[HSE06] wurtzite Al0.67Sc0.33N:Zn (6.25% of cation sites) with compensating N vacancies (2.08% of N sites), fully relaxed Al29Sc16Zn3N47 supercell, one special quasi-random structure (remark: the same calculation in r2SCAN+rVV10 missed its lab check): ε∞ (E ⊥ c) = 4.84, electronic contribution-only relative permittivity ε∞,33, 3 ∥ c = 5.08
[r2SCAN] GaN (wurtzite), Lu content 33.3% of cation sites, (0001) film, biaxial strain ε = +1%, one quasi-random cation arrangement in a Ga32Lu16N48 cell (remark: the same calculation in r2SCAN+rVV10 missed its lab check): ε∞ (E ⊥ c) = 5.83, electronic contribution-only relative permittivity ε∞,33, 3 ∥ c = 5.95
[PBEsol] Al0.67Sc0.33N (wurtzite), Ga content 16.7% of cation sites, (0001) film, biaxial strain ε = 0%, one quasi-random cation arrangement in an Al24Sc16Ga8N48 cell (remark: the same calculation in r2SCAN+rVV10 missed its lab check): ε∞ (E ⊥ c) = 5.60, electronic contribution-only relative permittivity ε∞,33, 3 ∥ c = 5.90
[r2SCAN+rVV10] GaN (wurtzite), Sc content 66.7% of cation sites, fully relaxed Sc32Ga16N48 supercell, one special quasi-random structure (remark: this method missed its lab check): ε∞ (E ⊥ c) = 6.25, electronic contribution-only relative permittivity ε∞,33, 3 ∥ c = 6.84
[HSE06] wurtzite-structure AlN with an overall cation-site In fraction of 25% and the dopants filling adjacent cation layers along c in turn, no applied stress or strain, modeled with an Al36In12N48 cell (remark: the same calculation in r2SCAN+rVV10 missed its lab check): ε∞ (E ⊥ c) = 4.63, electronic contribution-only relative permittivity ε∞,33, 3 ∥ c = 4.91
[HSE06] Ca/Ti co-substituted wurtzite AlN with cation-site fractions of 25% Ca and 25% Ti, fully relaxed Al24Ca12Ti12N48 supercell, one special quasi-random structure (remark: the same calculation in r2SCAN+rVV10 missed its lab check): ε∞ (E ⊥ c) = 5.10, electronic contribution-only relative permittivity ε∞,33, 3 ∥ c = 5.22
[HSE06] wurtzite GaN with As on 8.33% of the anion sites, stress-free, Ga48N44As4 cell (remark: the same calculation in r2SCAN+rVV10 missed its lab check): ε∞ (E ⊥ c) = 5.64, electronic contribution-only relative permittivity ε∞,33, 3 ∥ c = 5.96
[LDA] O-doped wurtzite AlN with O on 6.25% of anion sites and charge-compensating vacancies on 2.08% of cation sites, no applied stress or strain, modeled with an Al47N45O3 cell (remark: the same calculation in r2SCAN+rVV10 missed its lab check): ε∞ (E ⊥ c) = 4.34, electronic contribution-only relative permittivity ε∞,33, 3 ∥ c = 4.54
[PBEsol] wurtzite Al0.67Sc0.33N alloyed with Si at 2.08% of the metal sites and C at 2.08% of the non-metal sites, fully relaxed Al31Sc16SiCN47 supercell, one special quasi-random structure (remark: the same calculation in r2SCAN+rVV10 missed its lab check): ε∞ (E ⊥ c) = 5.48, electronic contribution-only relative permittivity ε∞,33, 3 ∥ c = 5.82
[PBEsol] wurtzite Al0.75Sc0.25N with C and O substituting for 4.17% and 4.17% of the anions, respectively, fully relaxed Al36Sc12C2N44O2 supercell, one special quasi-random structure (remark: the same calculation in r2SCAN+rVV10 missed its lab check): ε∞ (E ⊥ c) = 5.26, electronic contribution-only relative permittivity ε∞,33, 3 ∥ c = 5.72
[r2SCAN+rVV10] wurtzite AlN with B on 8.33% of the cation sites and Lu on 8.33% of the cation sites, stress-free, one quasi-random Al40B4Lu4N48 cell (remark: this method missed its lab check): ε∞ (E ⊥ c) = 4.55, electronic contribution-only relative permittivity ε∞,33, 3 ∥ c = 4.68
[r2SCAN+rVV10] O-doped wurtzite GaN with O on 6.25% of anion sites and charge-compensating vacancies on 2.08% of cation sites, no applied stress or strain, modeled with a Ga47N45O3 cell (remark: this method missed its lab check): ε∞ (E ⊥ c) = 5.25, electronic contribution-only relative permittivity ε∞,33, 3 ∥ c = 5.39
[r2SCAN+rVV10] Ca/Ti co-substituted wurtzite AlN with cation-site fractions of 16.7% Ca and 16.7% Ti, (0001) film, biaxial strain ε = -3%, one quasi-random cation arrangement in an Al32Ca8Ti8N48 cell (remark: this method missed its lab check): ε∞ (E ⊥ c) = 5.16, electronic contribution-only relative permittivity ε∞,33, 3 ∥ c = 5.36
[HSE06] wurtzite Ga0.75Sc0.25N with Gd on 4.17% of the cation sites, stress-free, one quasi-random Ga34Sc12Gd2N48 cell (remark: the same calculation in r2SCAN+rVV10 missed its lab check): ε∞ (E ⊥ c) = 5.40, electronic contribution-only relative permittivity ε∞,33, 3 ∥ c = 5.51
[PBEsol] Zn/Si co-substituted wurtzite GaN with cation-site fractions of 8.33% Zn and 8.33% Si, (0001) film, biaxial strain ε = -2%, one quasi-random cation arrangement in a Ga40Zn4Si4N48 cell (remark: the same calculation in r2SCAN+rVV10 missed its lab check): ε∞ (E ⊥ c) = 5.68, electronic contribution-only relative permittivity ε∞,33, 3 ∥ c = 6.06
[PBEsol] GaN (wurtzite), Y content 8.33% of cation sites, fully relaxed Ga44Y4N48 supercell, one special quasi-random structure (remark: the same calculation in r2SCAN+rVV10 missed its lab check): ε∞ (E ⊥ c) = 6.08, electronic contribution-only relative permittivity ε∞,33, 3 ∥ c = 6.24
[r2SCAN+rVV10] Al0.67Sc0.33N (wurtzite), Y content 16.7% of cation sites, (0001) film, biaxial strain ε = -2%, one quasi-random cation arrangement in an Al24Sc16Y8N48 cell (remark: this method missed its lab check): ε∞ (E ⊥ c) = 5.39, electronic contribution-only relative permittivity ε∞,33, 3 ∥ c = 5.54
[r2SCAN+rVV10] Be/Si co-substituted wurtzite AlN with cation-site fractions of 8.33% Be and 8.33% Si, fully relaxed Al40Be4Si4N48 supercell, one special quasi-random structure (remark: this method missed its lab check): ε∞ (E ⊥ c) = 4.24, electronic contribution-only relative permittivity ε∞,33, 3 ∥ c = 4.45
[LDA] GaN (wurtzite), B content 8.33% of cation sites, (0001) film, biaxial strain ε = -1%, one quasi-random cation arrangement in a Ga44B4N48 cell (remark: the same calculation in r2SCAN+rVV10 missed its lab check): ε∞ (E ⊥ c) = 5.55, electronic contribution-only relative permittivity ε∞,33, 3 ∥ c = 5.83
[LDA] wurtzite AlN with Y on 33.3% of the cation sites, (0001) film at +3% biaxial strain, one quasi-random Al32Y16N48 cell (remark: the same calculation in r2SCAN+rVV10 missed its lab check): ε∞ (E ⊥ c) = 5.66, electronic contribution-only relative permittivity ε∞,33, 3 ∥ c = 5.79
[LDA] wurtzite Al0.75Sc0.25N alloyed with Hf at 2.08% of the metal sites and C at 2.08% of the non-metal sites, fully relaxed Al35Sc12HfCN47 supercell, one special quasi-random structure (remark: the same calculation in r2SCAN+rVV10 missed its lab check): ε∞ (E ⊥ c) = 5.27, electronic contribution-only relative permittivity ε∞,33, 3 ∥ c = 5.62
[r2SCAN+rVV10] wurtzite GaN with Mg on 8.33% of the cation sites and Ge on 8.33% of the cation sites, stress-free, one quasi-random Ga40Mg4Ge4N48 cell (remark: this method missed its lab check): ε∞ (E ⊥ c) = 5.35, electronic contribution-only relative permittivity ε∞,33, 3 ∥ c = 5.51
[r2SCAN] GaN (wurtzite), Y content 16.7% of cation sites, (0001) film, biaxial strain ε = +1%, one quasi-random cation arrangement in a Ga40Y8N48 cell (remark: the same calculation in r2SCAN+rVV10 missed its lab check): ε∞ (E ⊥ c) = 5.81, electronic contribution-only relative permittivity ε∞,33, 3 ∥ c = 5.85
[HSE06] Zn/W co-substituted wurtzite GaN with cation-site fractions of 6.25% Zn and 2.08% W, fully relaxed Ga44Zn3WN48 supercell, one special quasi-random structure (remark: the same calculation in r2SCAN+rVV10 missed its lab check): ε∞ (E ⊥ c) = 5.23, electronic contribution-only relative permittivity ε∞,33, 3 ∥ c = 5.40